Calculated properties

formula	system	method	remark	log10(r_net / s⁻¹) per site at 150 °C, competing reactions neglected	log10(r_net / s⁻¹) per site at 250 °C, competing reactions neglected	log10(r_net / s⁻¹) per site at 350 °C, competing reactions neglected
a-SiO2 slab with 4.1 surface OH per nm²	reaction O-[C4H12NSi]* + Ru(acac)3 → O-Ru(acac)2* + [C4H12NSi]acac (Ru(acac)3 = tris(acetylacetonato)ruthenium) at a full inhibitor layer of bis(dimethylamino)dimethylsilane (bound by SiMe2(NMe2)2 + H* → SiC4H12N* + C2H7N; 2.1 per nm²), 1.45 nm² supercell, gas pressure 10 Pa	transition-state theory on rev-vdW-DF2//r2SCAN+rVV10	not checked against measurements; a higher saddle may lie on the way; crowded by its periodic images; one patch of a glass that a learned potential made; the slab has a lower form; with estimated vibrations	-43.2	-35.9	-30.9